{"formula": "Ca2AuGe2Si", "sg": "Fmmm", "xc": "r2SCAN", "volume per atom [Å³ per atom]": 22.1}
{"formula": "Be2 K2 O9 Si3", "sg": "P2_1/c", "xc": "r2SCAN", "mean net atomic charge of K from Bader analysis [e]": 0.88, "mean net atomic charge of Be from Bader analysis [e]": 1.77, "mean net atomic charge of Si from Bader analysis [e]": 3.33, "mean net atomic charge of O from Bader analysis [e]": -1.70}
{"formula": "Bi1 I1 Mg1 Se2", "sg": "C2/m", "xc": "r2SCAN+rVV10", "electron effective mass [m0]": 0.37}
{"formula": "P1 Pt1 Y1", "sg": "P6_3/mmc", "xc": "r2SCAN", "⟨V_Bader⟩(Y) [Å^3]": 14.4, "⟨V_Bader⟩(Pt) [Å^3]": 23.6, "⟨V_Bader⟩(P) [Å^3]": 19.1}
{"formula": "Al1 Ga2 Y1", "sg": "Cmcm", "xc": "r2SCAN", "lightness (L*)": 82, "CIE a*": 1, "CIE b*": 0.00, "C* value in CIELAB color space": 1}
{"formula": "F6 Ir1 K1 Na1", "sg": "P312", "xc": "r2SCAN", "energy separation between the spin-up and spin-down valence band maxima [eV]": 0.29, "conduction band edge splitting ΔEc between spin channels [eV]": 2.75}
{"formula": "BaAgScTe3", "sg": "P21/m", "xc": "r2SCAN+rVV10", "mean net atomic charge of Ag from Bader analysis [e]": 0.04, "mean net atomic charge of Ba from Bader analysis [e]": 1.40, "mean net atomic charge of Sc from Bader analysis [e]": 1.71, "mean net atomic charge of Te from Bader analysis [e]": -1.05}
{"formula": "ordered K0.25Na0.75PaO3", "sg": "Im-3", "xc": "r2SCAN", "dNN(Pa–O) [angstrom]": 2.18, "dNN(Na–O) [angstrom]": 2.41, "dNN(K–O) [angstrom]": 2.98}
{"formula": "Li1 N2 Pu1", "sg": "I4_1/amd", "xc": "r2SCAN", "Drude plasma energy ħΩ_p [eV]": 1.04, "rms Fermi velocity ⟨v_F²⟩^(1/2) [×10⁵ m/s]": 1.41, "ρ0λ product [×10⁻¹⁶ Ω m²]": 71.2, "plasma frequency along the direction where it is lowest [eV]": 0.97, "ħω_p (max) [eV]": 1.07, "ρ × λ (best axis) [×10⁻¹⁶ Ω m²]": 66.8}
{"formula": "Cl8 H2 Np1 Tl1", "sg": "P-1", "xc": "r2SCAN+rVV10", "electron effective mass [m0]": 9.00}
{"formula": "LiHg2AlS4", "sg": "I-4", "xc": "r2SCAN", "theoretical smallest direct band-gap energy Eg,dir [eV]": 1.87, "theoretical E_gap with SO coupling [eV]": 1.85}
{"formula": "CaMg3GeN4", "sg": "I41/a", "xc": "r2SCAN", "bulk modulus B0 [GPa]": 116}